Simulation summary

| compound | space group | method | result |
|---|---|---|---|
| monoclinic CuPO₃F·2H₂O | P2₁/c | r2SCAN+rVV10 | effective mass of electrons along the crystallographic c axis 15 m_0; effective electron mass in the b direction 22 m_0 |
| tetragonal CeAg₂Ge₂ | I4/mmm | r²SCAN | ε2^inter(3 eV) 13; ε2^inter(5 eV) 8.7 |
| tetragonal Nb₄CoNi | I422 | r²SCAN | shear modulus G 62.9 GPa; Young's modulus (Y) 171 GPa; lateral contraction ratio ν 0.36; theoretical density 8.75 g/cc; bulk modulus (K) 207 GPa; universal anisotropy factor AU 0.70 |
| rhombohedral La₂CuRhO₆ | R3̄ | r²SCAN | mh* (ab plane) 1.5 m_0; c-axis hole mass mh,c 2.0 m_0 |
| tetragonal Na₅Gd₄Si₄O₁₆F | I4̄ | r²SCAN | mean Gd spin moment together with the spin it induces in its surroundings 7 Bohr magnetons |
| orthorhombic K₂CuH₃ | Cmce | r²SCAN | 3p orbital population per K atom (occupied states) 6.0; barycentre of the filled part of the K 3p band referenced to the valence band edge Ev -14.27 eV; 3d orbital population per Cu atom (occupied states) 9.8; barycentre of the filled part of the Cu 3d band referenced to the valence band edge Ev -1.41 eV; 1s orbital population per H atom (occupied states) 1.5; barycentre of the filled part of the H 1s band referenced to the valence band edge Ev -3.01 eV |
| hexagonal CaAgTl | P6̄m2 | r²SCAN | (ρλ)_max (worst transport axis) 16.2 ×10⁻¹⁶ Ω m² |
| monoclinic ZnMnF₄ | P2₁/c | r2SCAN+U | mean Mn spin moment together with the spin it induces in its surroundings 5 Bohr magnetons |
| AlB2-type MgB2 | P6/mmm | r²SCAN | ε2^inter(0.5 eV) 15; ε2^inter(0.75 eV) 2.2; ε2^inter(1 eV) 1.7; ε2^inter(1.25 eV) 1.8; ε2^inter(1.5 eV) 2.1; ε2^inter(2 eV) 3.0 |
| hexagonal Sc₃Ir₂Zn₃ | P6̄2m | r²SCAN | ħω_p 4.28 eV; √⟨v_F²⟩ 4.06 ×10⁵ m/s; resistivity–mean free path product (ρλ) 11.9 ×10⁻¹⁶ Ω m²; minimum plasma frequency 3.91 eV; maximum plasma frequency 4.46 eV; resistivity × MFP along the best axis 11.4 ×10⁻¹⁶ Ω m² |
| MgPd14Au | Amm2 | r²SCAN | first-neighbor distance r(Pd–Pd) 2.75 Å; minimum magnesium–palladium bond distance d_min 2.76 Å; minimum palladium–gold bond distance d_min 2.77 Å |
| trigonal IrCu₂Zn₆ | P3̄m1 | r²SCAN | average atomic basin volume of iridium from Bader analysis 19.2 Å^3; average atomic basin volume of copper from Bader analysis 12.4 Å^3; average atomic basin volume of zinc from Bader analysis 12.6 Å^3 |